Relaxed structures from a DFT study of Mg on Al's site in a stack of amorphous Al2O3 between Mo(110) electrodes with 6.2 more O per nm²

They can include metastable forms and reference structures, such as a clean host or a free molecule. Learned potentials proposed many of the starting structures, and made any amorphous part.

A periodic cell (Al65MgMo80O113), relaxed in r2SCAN:
259
Lattice="10.3305 0 0 -0.961 10.8722 0 -0.2995 -0.2662 28.168" pbc="T T T"
Mo 1.63 2.443 0.022
Mo 9.397 2.975 0.034
Mo 8.826 5.814 0.046
Mo 0.997 7.798 0.003
Mo 6.934 1.103 0.106
Mo 4.28 1.664 0.102
Mo 1.079 5.264 0.109
Mo 3.457 9.926 0.052
Mo 0.848 10.599 0.084
Mo 3.607 7.249 0.18
Mo -0.426 9.567 2.127
Mo 7.294 10.168 2.136
Mo 2.971 0.709 2.214
Mo 7.968 2.018 2.213
Mo 5.348 2.723 2.24
Mo 2.707 3.432 2.173
Mo 7.716 4.791 2.191
Mo 5.092 5.435 2.231
Mo 2.455 6.136 2.218
Mo -0.199 6.881 2.233
Mo 7.474 7.521 2.172
Mo 4.862 8.167 2.198
Mo 4.649 10.821 2.248
Mo 0.32 1.394 2.254
Mo 0.027 4.078 2.26
Mo 2.176 8.875 2.273
Mo 9.426 0.37 4.416
Mo 1.514 2.405 4.45
Mo 3.916 4.438 4.435
Mo 6.311 6.487 4.415
Mo 1.018 7.857 4.414
Mo 8.691 8.547 4.438
Mo 6.827 1.041 4.467
Mo 4.167 1.712 4.461
Mo 9.188 3.112 4.458
Mo 6.56 3.739 4.458
Mo 1.255 5.153 4.455
Mo 8.934 5.813 4.467
Mo 3.664 7.168 4.453
Mo 6.069 9.21 4.459
Mo 3.447 9.875 4.465
Mo 0.778 10.557 4.454
Mo 2.706 3.401 6.646
Mo 5.079 5.42 6.628
Mo 7.495 7.548 6.625
Mo -0.434 9.567 6.612
Mo 2.983 0.672 6.712
Mo 0.305 1.404 6.66
Mo 8.002 2.023 6.713
Mo 5.392 2.683 6.683
Mo 0.042 4.103 6.705
Mo 7.719 4.793 6.68
Mo 2.449 6.119 6.656
Mo -0.22 6.847 6.715
Mo 4.876 8.125 6.707
Mo 2.228 8.828 6.712
Mo 7.253 10.235 6.743
Mo 4.677 10.805 6.789
Mo 3.945 4.269 8.848
Mo 8.828 5.956 8.767
Mo 6.153 6.215 8.796
Mo 0.98 7.972 8.803
Mo 9.686 0.482 8.869
Mo 4.222 1.624 8.863
Mo 1.59 2.362 8.893
Mo 9.227 3.309 8.897
Mo 6.643 3.583 8.925
Mo 1.35 5.123 8.858
Mo 8.752 8.753 8.9
Mo 0.9 10.534 8.87
Mo 6.043 8.803 8.951
Mo 3.553 9.703 8.973
Mo 3.576 7.1 9.069
Mo 6.876 1.109 9.174
O 7.486 7.417 10.049
O -0.308 4.966 10.107
O 7.156 10.308 10.13
O 2.636 1.1 10.195
O 2.326 3.848 10.244
O 4.599 5.697 10.249
O 1.718 6.674 10.239
O 5.019 0.349 10.274
O -0.042 2.157 10.265
O 4.529 8.488 10.528
O 6.516 4.197 10.941
O 7.295 1.458 11.447
Al 0.239 6.582 11.4
Al 3.714 0.395 11.626
Al 2.724 3.285 11.845
Al 5.284 5.149 11.85
Al 7.58 7.267 11.832
Al 8.169 -0.041 11.893
Al -0.096 2.18 12.045
O 4.007 2.102 12.127
Al 7.289 3.079 12.06
O 8.921 6.221 12.118
O 0.442 8.249 12.109
O 9.878 0.455 12.241
O 5.908 6.791 12.294
O 7.989 8.932 12.324
Al 4.602 8.152 12.421
O 1.299 10.506 12.402
O 8.98 3.369 12.507
Al -0.387 9.831 12.53
O 3.655 4.642 12.622
O 3.685 9.922 12.625
O 0.88 5.516 12.688
O 3.051 7.335 12.742
O 1.381 2.75 12.858
Al 2.009 8.862 12.865
O 6.055 3.83 13.288
Al 9.548 4.91 13.35
Al 2.465 5.8 13.412
O 6.569 10.56 13.588
Al 4.674 2.666 13.674
Al 7.742 9.322 14.092
Al 4.77 10.447 14.104
O 5.08 8.583 14.155
O 5.582 1.349 14.284
O -0.842 9.632 14.305
O 8.127 5.364 14.387
O 1.704 8.669 14.572
Al 1.691 3.219 14.748
O 3.333 2.518 14.788
O 0.036 4.08 14.767
Al 6.751 4.33 14.915
O 2.216 5.092 15.018
O 7.411 7.933 15.055
O 7.953 3.037 15.41
O -0.207 6.959 15.429
Al 0.136 8.74 15.537
O 5.889 5.849 15.644
Al 8.389 6.576 15.603
O 3.68 10.464 15.568
Al 5.615 7.718 15.685
Al 2.818 9.022 15.914
Al 4.633 1.472 15.971
O 5.532 3.379 16.051
Al 0.778 5.587 16.108
O 0.89 2.306 16.172
Al 9.564 3.155 16.224
O 3.876 7.684 16.331
Al 7.075 2.599 16.904
O 1.367 9.27 16.861
O 6.322 9.107 16.992
O 9.222 9.153 17.025
O 6.132 1.101 17.073
O -0.484 4.705 17.114
Al 5.542 4.94 17.212
O 3.394 1.485 17.288
O 8.093 6.659 17.328
O 1.692 6.378 17.439
Al 1.712 1.727 17.613
O 8.734 2.115 17.577
Al 7.781 8.367 17.686
O 7.087 4.214 17.786
Al 3.543 6.692 17.779
O 3.843 4.81 17.897
Al 5.611 10.467 17.934
O 5.408 6.625 18.092
Al 0.223 9.566 18.104
Al 8.646 5.195 18.47
O 1.202 0.349 18.642
O 4.178 9.77 18.617
Mg 4.015 0.488 18.803
O 1.646 2.985 18.902
Al 1.112 6.773 19.082
Al 2.964 4.128 19.232
O 7.544 0.289 19.297
Al 8.459 1.9 19.318
O 2.919 7.527 19.296
O 0.225 8.437 19.424
O -0.524 6.231 19.493
O 7.561 8.167 19.482
Al 6.243 6.839 19.611
O 9.225 3.749 19.685
O 7.444 5.636 19.909
O 5.104 1.314 20.046
O 2.04 5.43 20.044
O 2.067 10.204 20.049
Al 3.378 9.088 20.134
Al 0.422 3.06 20.173
O -0.359 1.419 20.342
O 7.168 2.699 20.317
Al 9.134 7.699 20.333
Al 1.497 -0.049 20.543
O 3.798 3.491 20.648
Al 6.425 0.359 20.791
O 4.92 6.589 20.753
Al 7.728 4.268 20.937
Al 5.448 2.741 21.04
Al 3.144 6.514 20.974
O 4.743 9.599 21.187
O -0.805 9.882 21.368
O 2.624 8.026 21.728
O 1.088 3.55 21.783
Al 9.474 0.482 21.862
O 1.961 0.93 21.901
O 6.11 4.348 21.877
O 6.914 10.543 21.946
Al 2.887 3.763 22.18
O 9.073 7.508 22.153
O 6.017 1.497 22.271
O 8.865 4.698 22.289
O 3.439 5.446 22.44
Al 5.311 5.871 22.417
O 8.912 2.108 22.479
Al 5.87 9.161 22.451
O 6.265 7.451 22.69
Al -0.356 3.453 22.818
Al -0.984 9.137 23.091
Al 3.038 0.9 23.233
Al 7.366 1.931 23.237
O 3.674 2.611 23.276
Al 8.918 6.131 23.281
Al 2.217 8.532 23.338
O -0.226 0.123 23.58
O 2.847 10.172 23.678
O 0.51 8.572 23.872
O 5.37 9.201 24.176
O 7.074 3.3 24.327
O 0.031 5.797 24.299
O 5.154 5.846 24.329
O 7.958 8.944 24.33
O 0.163 3.033 24.413
O 7.62 6.131 24.459
Al 6.621 7.691 24.548
O 7.41 0.848 24.635
O 2.507 7.308 24.63
Al 0.507 1.275 24.755
O 2.232 1.301 24.794
O 2.571 4.329 24.944
Al 4.164 10.269 24.935
Al 3.498 5.866 25.018
Al 6.473 4.805 25.068
Al 3.538 2.675 25.185
Al 0.687 7.283 25.206
Al 7.637 10.525 25.169
O 4.86 1.136 25.316
Al 0.82 4.466 25.358
Al 6.324 2.128 25.502
O 5.149 3.562 25.858
O 9.966 0.447 26.047
O 1.162 5.996 26.487
O 6.597 7.736 26.459
O -0.357 8.116 26.48
O 4.161 9.465 26.504
O 7.058 5.003 26.824
O 4.07 5.915 26.752
O 7.339 2.311 26.95
O 0.348 3.488 26.861
O 6.823 10.402 26.885
O 2.968 2.633 26.979
Mo 8.392 7.948 27.891
Mo 5.896 6.38 27.966
Mo 5.709 8.951 27.965
Mo 9.383 0.266 28.076
Mo 3.826 4.262 28.117
Mo 6.213 3.543 28.151

A periodic cell (Al65MgMo80O113), relaxed in HSE06:
259
Lattice="10.3305 0 0 -0.961 10.8722 0 -0.2995 -0.2662 28.168" pbc="T T T"
Mo 1.635 2.446 0.047
Mo 6.53 3.801 0.005
Mo 0.994 7.787 0.034
Mo 6.948 1.13 0.138
Mo 4.278 1.663 0.115
Mo 9.423 2.957 0.063
Mo 1.057 5.273 0.131
Mo 8.836 5.833 0.07
Mo 3.48 9.911 0.09
Mo 0.846 10.606 0.13
Mo 3.632 7.239 0.206
Mo -0.415 9.571 2.149
Mo 2.978 0.702 2.212
Mo 7.964 2.01 2.225
Mo 5.346 2.729 2.239
Mo 2.716 3.416 2.176
Mo 7.72 4.8 2.207
Mo 5.09 5.414 2.228
Mo 2.459 6.12 2.218
Mo 7.477 7.519 2.192
Mo 4.858 8.16 2.21
Mo 7.293 10.164 2.156
Mo 0.322 1.391 2.271
Mo 0.022 4.072 2.263
Mo -0.194 6.882 2.253
Mo 2.173 8.863 2.284
Mo 4.642 10.813 2.255
Mo 9.427 0.369 4.412
Mo 1.518 2.398 4.442
Mo 3.923 4.433 4.421
Mo 6.311 6.487 4.416
Mo 3.668 7.159 4.448
Mo 1.02 7.848 4.401
Mo 8.688 8.543 4.446
Mo 6.831 1.046 4.465
Mo 4.168 1.704 4.461
Mo 9.194 3.114 4.456
Mo 6.562 3.735 4.452
Mo 1.263 5.15 4.456
Mo 8.937 5.803 4.468
Mo 6.069 9.208 4.458
Mo 3.452 9.867 4.457
Mo 0.774 10.547 4.456
Mo 0.303 1.404 6.647
Mo 2.707 3.399 6.637
Mo 5.086 5.419 6.617
Mo 2.442 6.105 6.637
Mo 7.5 7.548 6.604
Mo -0.436 9.555 6.595
Mo 2.986 0.663 6.695
Mo 7.995 2.013 6.687
Mo 5.389 2.679 6.673
Mo 0.038 4.089 6.69
Mo 7.717 4.797 6.666
Mo -0.228 6.841 6.708
Mo 4.875 8.124 6.69
Mo 2.221 8.816 6.706
Mo 7.246 10.23 6.715
Mo 4.67 10.792 6.773
Mo 8.818 5.932 8.732
Mo 9.688 0.474 8.831
Mo 4.208 1.616 8.838
Mo 3.896 4.266 8.826
Mo 1.339 5.115 8.834
Mo 6.124 6.228 8.773
Mo 0.98 7.97 8.771
Mo 0.879 10.542 8.831
Mo 1.593 2.358 8.868
Mo 9.219 3.312 8.862
Mo 6.63 3.565 8.891
Mo 6.025 8.781 8.919
Mo 8.722 8.771 8.874
Mo 3.552 9.701 8.941
Mo 3.57 7.104 9.036
Mo 6.843 1.137 9.138
O -0.322 4.928 10.048
O 7.486 7.402 9.999
O 2.635 1.084 10.148
O 7.227 10.252 10.072
O 5.005 0.339 10.233
O -0.053 2.143 10.215
O 2.307 3.839 10.216
O 4.598 5.687 10.195
O 1.701 6.665 10.199
O 4.503 8.478 10.484
O 6.479 4.162 10.906
O 7.302 1.421 11.381
Al 0.237 6.588 11.381
Al 3.707 0.376 11.592
Al 8.184 -0.077 11.837
Al 2.715 3.269 11.816
Al 5.267 5.135 11.806
Al 7.576 7.248 11.782
Al -0.106 2.166 11.999
Al 7.274 3.045 12.008
O 3.993 2.082 12.106
O 8.916 6.203 12.074
O 0.442 8.239 12.108
O 9.882 0.436 12.206
O 5.897 6.779 12.244
O 7.979 8.906 12.297
Al 4.591 8.14 12.395
O 1.302 10.492 12.38
O 8.96 3.344 12.467
Al -0.381 9.821 12.516
O 3.643 4.634 12.584
O 3.684 9.904 12.602
O 0.866 5.504 12.658
O 3.041 7.325 12.735
O 1.368 2.737 12.82
Al 2.007 8.854 12.861
O 6.054 3.803 13.266
Al 9.537 4.883 13.319
Al 2.448 5.783 13.383
O 6.561 10.54 13.533
Al 4.665 2.647 13.651
O 5.084 8.567 14.135
Al 7.731 9.303 14.056
Al 4.768 10.43 14.08
O 5.571 1.333 14.272
O -0.855 9.62 14.285
O 8.127 5.361 14.364
O 1.699 8.68 14.569
Al 1.679 3.215 14.731
O 0.02 4.04 14.729
O 3.327 2.527 14.766
Al 6.751 4.318 14.896
O 2.188 5.093 14.995
O 7.412 7.936 15.057
O 7.953 3.041 15.413
O -0.208 6.962 15.43
Al 0.126 8.745 15.535
O 5.903 5.846 15.641
Al 8.387 6.566 15.591
O 3.694 10.45 15.557
Al 5.619 7.718 15.68
Al 2.816 9.019 15.909
Al 4.646 1.459 15.964
O 5.539 3.378 16.049
Al 0.787 5.606 16.112
O 0.901 2.321 16.181
Al 9.569 3.158 16.213
O 3.884 7.688 16.336
Al 7.079 2.606 16.907
O 1.366 9.268 16.858
O 6.332 9.112 17
O 9.233 9.154 17.029
O 6.141 1.101 17.071
O -0.476 4.711 17.091
Al 5.554 4.942 17.207
O 3.401 1.471 17.279
O 8.1 6.654 17.319
O 1.709 6.382 17.445
Al 1.724 1.732 17.618
O 8.737 2.129 17.58
Al 7.79 8.362 17.676
O 7.091 4.218 17.792
Al 3.56 6.696 17.789
O 3.859 4.815 17.91
Al 5.627 10.475 17.944
O 5.418 6.623 18.095
Al 0.234 9.568 18.114
Al 8.657 5.192 18.461
O 1.199 0.356 18.648
O 4.2 9.781 18.64
Mg 4.034 0.496 18.806
O 1.666 2.987 18.916
Al 1.13 6.78 19.087
Al 2.977 4.138 19.245
O 7.553 0.306 19.307
Al 8.466 1.917 19.324
O 2.935 7.535 19.308
O 0.221 8.433 19.432
O -0.503 6.222 19.48
O 7.571 8.159 19.474
Al 6.255 6.835 19.611
O 9.24 3.755 19.687
O 7.473 5.65 19.919
O 5.12 1.327 20.049
O 2.065 10.202 20.028
O 2.06 5.442 20.054
Al 3.387 9.101 20.146
Al 0.434 3.063 20.183
O 7.18 2.717 20.321
Al 9.13 7.666 20.325
O -0.36 1.437 20.368
Al 1.506 -0.045 20.555
O 3.811 3.496 20.66
Al 6.433 0.369 20.801
O 4.943 6.6 20.77
Al 7.744 4.279 20.948
Al 5.467 2.753 21.039
Al 3.164 6.527 20.986
O 4.739 9.619 21.213
O -0.797 9.908 21.389
O 2.635 8.035 21.749
O 1.093 3.553 21.795
Al 9.466 0.499 21.882
O 2.003 0.934 21.897
O 6.127 4.36 21.881
O 6.912 10.551 21.96
Al 2.897 3.766 22.187
O 9.066 7.516 22.158
O 6.02 1.516 22.275
O 8.876 4.711 22.31
O 3.447 5.45 22.443
Al 5.315 5.871 22.442
O 8.89 2.127 22.515
Al 5.86 9.183 22.484
O 6.231 7.469 22.745
Al -0.351 3.458 22.832
Al -0.98 9.158 23.099
Al 3.032 0.911 23.261
Al 7.338 1.961 23.274
O 3.658 2.627 23.314
Al 8.92 6.147 23.305
Al 2.215 8.537 23.36
O -0.213 0.146 23.582
O 2.841 10.18 23.715
O 0.505 8.57 23.89
O 5.381 9.243 24.216
O 0.018 5.81 24.343
O 7.96 8.975 24.345
O 0.159 3.05 24.433
O 6.998 3.315 24.374
O 5.138 5.804 24.35
O 7.613 6.149 24.481
O 2.501 7.31 24.65
Al 6.637 7.724 24.579
O 7.383 0.872 24.67
Al 0.486 1.285 24.776
O 2.212 1.308 24.813
O 2.568 4.336 24.991
Al 3.492 5.873 25.049
Al 4.161 10.301 24.967
Al 6.471 4.837 25.126
Al 3.504 2.671 25.22
Al 0.684 7.293 25.241
Al 7.599 10.535 25.208
O 4.835 1.174 25.338
Al 0.814 4.475 25.394
Al 6.307 2.143 25.566
O 5.138 3.583 26.017
O 9.939 0.454 26.057
O 1.169 6.007 26.526
O 6.608 7.753 26.492
O -0.359 8.117 26.523
O 4.174 9.53 26.546
O 4.089 5.943 26.772
O 0.346 3.486 26.897
O 7.079 5.02 26.872
O 6.824 10.417 26.935
O 7.364 2.324 26.982
O 2.951 2.631 27.014
Mo 8.411 7.94 27.928
Mo 5.907 6.41 27.994
Mo 5.713 8.959 27.995
Mo 9.39 0.29 28.087
Mo 3.883 4.27 28.067
